Calculated properties

1. Hg3Zn3TeSe5 (P31m, trigonal): PBE0 (remark: doubtful: it includes the strain energy of another functional's geometry) formation energy referenced to the P3m1 phases of HgZnSe2 and HgZnTe2 -0.328 meV per atom